rutile-structured TiO2 with Ti-site co-substitution of 1 Mg and 1 W per 8-f.u. supercell, lowest arrangement found, stress-free, space group P1
functional: r²SCAN+rVV10
remark: not checked against measurements
share of O in the valence band edge: 0.98
share of Ti in the conduction band edge: 0.75
share of W in the conduction band edge: 0.18
share of O in the conduction band edge: 0.07

aqueous [Al(NO3)(H2O)5]²⁺ ion, octahedral, singlet, ligand bound by 1 O; ligand, in any protonation state: nitrate
functional: ωB97M-V/SMD//B3LYP-D4 with 12 explicit outer waters
total intrinsic atomic orbital charge on the outer waters: 0.83 e